crystal; symmetry; case; functional; remark; result
LaMnAl; Imma, No. 74; -; BEEF-vdW; -; "density of states within about 0.2 eV of the Fermi level 0.965 states/eV per atom; largest spin moment on one atom 3.189 μB"
Co2CuSn4; C2/m, No. 12; -; LDA; -; density of states within about 0.2 eV of the Fermi level 0.717 states/eV per atom
TaW4Cr4; I4/mmm, No. 139; -; PBEsol; -; "density of states within about 0.2 eV of the Fermi level 0.554 states/eV per atom; shear modulus (Hill average) 121.6 GPa; Young's modulus (Hill average) 319.5 GPa; elastic constant C11 486.2 GPa; elastic constant C12 186.6 GPa; elastic constant C13 184.9 GPa"
Nb2Pb; I4/mmm; -; r2SCAN; -; "density of states within about 0.2 eV of the Fermi level 0.403 states/eV per atom; mean Fermi velocity 4.673 10⁵ m/s; shear modulus (Hill average) 76.26 GPa; Young's modulus (Hill average) 195.4 GPa; elastic constant C11 232.8 GPa; elastic constant C12 116.0 GPa"
NiAs-type TiTe; P63/mmc; -; HSE06; -; "density of states within about 0.2 eV of the Fermi level 0.423 states/eV per atom; mean Fermi velocity 2.740 10⁵ m/s"
Mo3Cr5; P4/mmm; -; LDA (VWN); -; density of states within about 0.2 eV of the Fermi level 0.694 states/eV per atom
ZrMnGaC; P-6m2, No. 187; -; TASK; -; "density of states within about 0.2 eV of the Fermi level 0.404 states/eV per atom; spin polarisation near the Fermi level 24.44 %; largest spin moment on one atom 2.952 μB"
Mn2Au4Zn3; C2/m, No. 12; -; PBEsol; -; "density of states within about 0.2 eV of the Fermi level 0.493 states/eV per atom; spin polarisation near the Fermi level -34.25 %; largest spin moment on one atom 3.837 μB"
Ga2GeO; I-42d, No. 122; constrained to the Al2GeO lattice; PBEsol; doubtful: the average over energy may be far from the value at the Fermi level itself, and can even change the other way; density of states within about 0.2 eV of the Fermi level 0.055 states/eV per atom
rutile VO2; P42/mnm; -2.25% uniaxial strain along [110], other dimensions held; revTPSS; -; "density of states within about 0.2 eV of the Fermi level 0.460 states/eV per atom; spin polarisation near the Fermi level 99.68 %; largest spin moment on one atom 1.058 μB"
KIn2TiCl6; R3, No. 146; -; r2SCAN; -; "density of states within about 0.2 eV of the Fermi level 0.495 states/eV per atom; spin polarisation near the Fermi level 100 %; largest spin moment on one atom 0.911 μB"
BaRhCoSn2; P4/nmm, No. 129; -; LDA; doubtful; density of states within about 0.2 eV of the Fermi level 0.857 states/eV per atom